Compound; System; Theory; Remark; Result
amorphous In-Ga-Zn-O (In:Ga:Zn = 2:1:3); "In atom (neighbours O at 2.05, 2.09, 2.16, 2.32 and 2.39 Å; nearest metal Zn at 2.77 Å; 2.05 Å from the defect) at an O vacancy (charge +1; the missing O was bonded to 3 In and 1 Zn; nearest metals Zn at 1.9 Å, In at 2.1 Å, In at 2.6 Å, In at 2.6 Å and In at 3.2 Å)"; HSE06 on r2SCAN geometries; "a learned potential made the glass; it may ionize in a larger cell; this form is never the stable one in HSE06"; "N_s↑ − N_s↓ in the atom's PAW sphere 0.052 electrons; p-projected spin density integrated over the atomic PAW sphere 0.067 electrons; d spin density integrated over the atom's PAW sphere 0.016 electrons"
indium zinc oxide (amorphous, 1 In per 1 Zn); "O atom (neighbours Zn at 1.93 Å (which has 5 O), Zn at 1.94 Å (4 O), In at 2.17 Å (5 O), In at 2.30 Å (4 O); 3.43 Å from the defect) at an O vacancy (charge +1; the missing O was bonded to 2 In and 1 Zn; nearest metals In at 2.0 Å, Zn at 2.1 Å, In at 2.3 Å, In at 3.1 Å and Zn at 3.8 Å)"; HSE06 on r2SCAN geometries; "a learned potential made the glass; it may ionize in a larger cell; this form is never the stable one in HSE06"; "N_s↑ − N_s↓ in the atom's PAW sphere 0.006 electrons; p-projected spin density integrated over the atomic PAW sphere 0.041 electrons"
amorphous In-Ga-Zn-O (In:Ga:Zn = 1:2:1); "In atom (neighbours O at 2.11, 2.13, 2.17, 2.17, 2.23 and 2.36 Å; nearest metal Zn at 2.92 Å; 5.3 Å from the defect) at an O vacancy (charge +1; the missing O was bonded to 2 In and 1 Ga; nearest metals Ga at 1.9 Å, In at 2.2 Å, In at 2.3 Å, Zn at 2.9 Å and In at 3.7 Å)"; LAK on r2SCAN geometries; "a learned potential made the glass; this form is never the stable one in HSE06"; "N_s↑ − N_s↓ in the atom's PAW sphere 0.002 electrons; p-projected spin density integrated over the atomic PAW sphere 0.002 electrons; d spin density integrated over the atom's PAW sphere 0.001 electrons"
reduced-density amorphous InGaZnO4 (ρ = 5.24 g cm⁻³); "O atom (neighbours Ga at 1.82 Å (which has 4 O), Zn at 2.03 Å (3 O), In at 2.12 Å (5 O); 3.04 Å from the defect) at an O vacancy (charge +1; the missing O was bonded to 1 Ga and 2 Zn; nearest metals Ga at 1.5 Å, Zn at 1.8 Å, Zn at 2.1 Å, Zn at 3.4 Å and Ga at 3.6 Å)"; HSE06 on r2SCAN geometries; "a learned potential made the glass; this form is never the stable one in HSE06"; "N_s↑ − N_s↓ in the atom's PAW sphere 0.010 electrons; p-projected spin density integrated over the atomic PAW sphere 0.055 electrons"
amorphous In-Ga-Zn oxide (In:Ga:Zn = 1:3:2); "In atom (neighbours O at 2.04, 2.05, 2.09 and 2.09 Å; nearest metal Ga at 2.83 Å; 4.62 Å from the defect) at an O vacancy holding one H (charge 0; as H on metal; the missing O was bonded to 2 Ga and 1 Zn; nearest metals Ga at 1.7 Å, Zn at 2.0 Å, Ga at 2.8 Å, Ga at 3.3 Å and Ga at 3.3 Å)"; HSE06 on r2SCAN geometries; "a learned potential made the glass; it may ionize in a larger cell; this form is never the stable one in HSE06"; "N_s↑ − N_s↓ in the atom's PAW sphere 0.009 electrons; p-projected spin density integrated over the atomic PAW sphere 0.002 electrons; d spin density integrated over the atom's PAW sphere 0.005 electrons"
amorphous Ga2O3; "Ga atom (neighbours O at 1.85, 1.87 and 1.89 Å; nearest metal Ga at 2.86 Å; 1.81 Å from the defect) with the most spin in its sphere at an O vacancy holding one H (charge 0; as H on metal; the missing O was bonded to 3 Ga; nearest metals Ga at 1.7 Å, Ga at 1.8 Å, Ga at 2.1 Å, Ga at 3.4 Å and Ga at 3.4 Å)"; HSE06 on r2SCAN geometries; "a learned potential made the glass; this form is never the stable one in HSE06"; "N_s↑ − N_s↓ in the atom's PAW sphere 0.130 electrons; p-projected spin density integrated over the atomic PAW sphere 0.117 electrons; d spin density integrated over the atom's PAW sphere 0.006 electrons"
amorphous In-Ga-Zn-O (In:Ga:Zn = 2:3:1); "O atom (neighbours Ga at 1.83 Å (which has 3 O), Ga at 1.90 Å (4 O), In at 2.48 Å (6 O); 3.06 Å from the defect) at an O vacancy holding one H (charge 0; as H on metal; the missing O was bonded to 1 In and 2 Ga; nearest metals Ga at 1.8 Å, Ga at 1.9 Å, In at 2.2 Å, Ga at 3.5 Å and Ga at 3.8 Å)"; LAK on r2SCAN geometries; "a learned potential made the glass; this form is never the stable one in HSE06"; "N_s↑ − N_s↓ in the atom's PAW sphere 0.004 electrons; p-projected spin density integrated over the atomic PAW sphere 0.079 electrons"
amorphous In-Ga oxide (In:Ga = 1:5); "O atom (neighbours Ga at 1.86 Å (which has 4 O), Ga at 1.89 Å (5 O), Ga at 1.89 Å (4 O); H at 2.23 Å; 2.23 Å from the defect) at interstitial H (charge 0; as H on metal; nearest metals Ga at 2.1 Å, Ga at 2.1 Å, Ga at 2.6 Å, Ga at 3.0 Å and Ga at 3.1 Å)"; HSE06 on r2SCAN geometries; "a learned potential made the glass; this form is never the stable one in HSE06"; "N_s↑ − N_s↓ in the atom's PAW sphere 0.004 electrons; p-projected spin density integrated over the atomic PAW sphere 0.061 electrons"
amorphous In-Ga-Zn oxide (In:Ga:Zn = 2:1:2); "In atom (neighbours O at 2.02, 2.06, 2.07 and 2.21 Å; nearest metal Zn at 3.22 Å; 4.46 Å from the defect) at an O vacancy (charge +1; the missing O was bonded to 1 In and 3 Zn; nearest metals In at 2.2 Å, Zn at 2.2 Å, Zn at 2.3 Å, Zn at 2.5 Å and Zn at 3.7 Å)"; HSE06 on r2SCAN geometries; "a learned potential made the glass; it may ionize in a larger cell; this form is never the stable one in HSE06"; "N_s↑ − N_s↓ in the atom's PAW sphere 0.003 electrons; p-projected spin density integrated over the atomic PAW sphere 0.001 electrons; d spin density integrated over the atom's PAW sphere 0.001 electrons"
gallium zinc oxide (amorphous, 5 Ga per 1 Zn); "Ga atom (neighbours O at 1.89, 1.90, 1.92, 2.04 and 2.07 Å; nearest metal Ga at 2.93 Å; 4.33 Å from the defect) at an O vacancy (charge +1; the missing O was bonded to 3 Ga; nearest metals Ga at 1.8 Å, Ga at 2.0 Å, Ga at 2.3 Å, Ga at 3.2 Å and Ga at 3.7 Å)"; HSE06 on r2SCAN geometries; "a learned potential made the glass; this form is never the stable one in HSE06"; "N_s↑ − N_s↓ in the atom's PAW sphere 0.003 electrons; p-projected spin density integrated over the atomic PAW sphere 0.003 electrons; d spin density integrated over the atom's PAW sphere 0.001 electrons"
amorphous In-Ga-Zn-O (In:Ga:Zn = 1:4:1); "Ga atom (neighbours O at 1.83, 1.85, 1.85 and 1.86 Å; nearest metal Ga at 3.12 Å; 4.41 Å from the defect) at an O vacancy (charge +1; the missing O was bonded to 1 In and 2 Ga; nearest metals Ga at 1.7 Å, Ga at 2.2 Å, In at 2.5 Å, Ga at 3.1 Å and Ga at 3.4 Å)"; DFT-r2SCAN; "a learned potential made the glass; this form is never the stable one in HSE06"; "N_s↑ − N_s↓ in the atom's PAW sphere 0.003 electrons; p-projected spin density integrated over the atomic PAW sphere 0.004 electrons; d spin density integrated over the atom's PAW sphere 0.001 electrons"
indium gallium oxide (amorphous, 2 In per 1 Ga); "O atom (neighbours Ga at 1.95 Å (which has 4 O), In at 2.11 Å (5 O), In at 2.21 Å (5 O), In at 2.35 Å (6 O); 2.15 Å from the defect) at an O vacancy (charge +1; the missing O was bonded to 4 In; nearest metals In at 2.1 Å, In at 2.2 Å, In at 2.4 Å, In at 2.5 Å and Ga at 3.4 Å)"; DFT-r2SCAN; "a learned potential made the glass; it may ionize in a larger cell; this form is never the stable one in HSE06"; "N_s↑ − N_s↓ in the atom's PAW sphere 0.007 electrons; p-projected spin density integrated over the atomic PAW sphere 0.030 electrons"
amorphous In-Ga-Zn-O (In:Ga:Zn = 1:3:6); "Zn atom (neighbours O at 1.92, 1.93, 1.99 and 2.08 Å; nearest metal Zn at 2.84 Å; 4.91 Å from the defect) at an O vacancy holding one H (charge 0; as H on metal; the missing O was bonded to 1 Ga and 3 Zn; nearest metals Ga at 1.8 Å, Zn at 1.9 Å, Zn at 2.4 Å, Zn at 2.7 Å and Ga at 2.9 Å)"; DFT-r2SCAN; "a learned potential made the glass; it may ionize in a larger cell; this form is never the stable one in HSE06"; "N_s↑ − N_s↓ in the atom's PAW sphere 0.005 electrons; p-projected spin density integrated over the atomic PAW sphere 0.003 electrons; d spin density integrated over the atom's PAW sphere 0.002 electrons"
amorphous In-Ga-Zn-O (In:Ga:Zn = 1:1:2); "O atom (neighbours Zn at 1.88 Å (which has 4 O), Zn at 2.02 Å (3 O), Zn at 2.05 Å (4 O), In at 2.24 Å (5 O); 2.55 Å from the defect) at interstitial H (charge 0; as H on metal; nearest metals Zn at 1.6 Å, Zn at 2.1 Å, Zn at 2.8 Å, Zn at 3.2 Å and In at 3.3 Å)"; DFT-r2SCAN; "a learned potential made the glass; the structure isn't a minimum in HSE06; this form is never the stable one in HSE06"; "N_s↑ − N_s↓ in the atom's PAW sphere 0.005 electrons; p-projected spin density integrated over the atomic PAW sphere 0.125 electrons"
amorphous In-Ga-Zn oxide (In:Ga:Zn = 3:1:2); "O atom (neighbours Ga at 1.78 Å (which has 3 O), Zn at 2.00 Å (4 O), In at 2.11 Å (5 O); 2.96 Å from the defect) at an O vacancy (charge +1; the missing O was bonded to 1 In, 1 Ga and 2 Zn; nearest metals Ga at 1.9 Å, Zn at 2.0 Å, Zn at 2.4 Å, In at 2.6 Å and In at 3.4 Å)"; DFT-r2SCAN; "a learned potential made the glass; this form is never the stable one in HSE06"; "N_s↑ − N_s↓ in the atom's PAW sphere 0.006 electrons; p-projected spin density integrated over the atomic PAW sphere 0.079 electrons"
indium zinc oxide (amorphous, 1 In per 3 Zn); "In atom (neighbours O at 2.12, 2.19, 2.20, 2.20, 2.24 and 2.33 Å; nearest metal Zn at 2.96 Å; 4.71 Å from the defect) at an O vacancy holding two H (charge +1; as two H on metals; the missing O was bonded to 4 Zn; nearest metals Zn at 1.7 Å, Zn at 2.0 Å, Zn at 2.5 Å, Zn at 3.2 Å and Zn at 3.5 Å)"; DFT-r2SCAN; "a learned potential made the glass; the structure isn't a minimum in HSE06; this form is never the stable one in HSE06"; "N_s↑ − N_s↓ in the atom's PAW sphere -0.001 electrons; p-projected spin density integrated over the atomic PAW sphere -0.001 electrons; d spin density integrated over the atom's PAW sphere 0.000 electrons"